Simulation summary

1. Sc₂CoRhGe₂ [P2₁/m]: r2SCAN (remark: the magnetic order is undecided) largest atomic moment 0.78 μB, magnetisation 0.00 T, size of the spin polarisation at Fermi level 0.00 %, lead of parallel spins over the best other order -1 meV per magnetic atom
2. Sn₁₂V₅S₂₂ [P-1]: r2SCAN+rVV10 (remark: the magnetic order is undecided) largest atomic moment 1.26 μB, magnetisation 0.08 T, size of the spin polarisation at Fermi level 36 %, lead of parallel spins over the best other order 0.0 meV per magnetic atom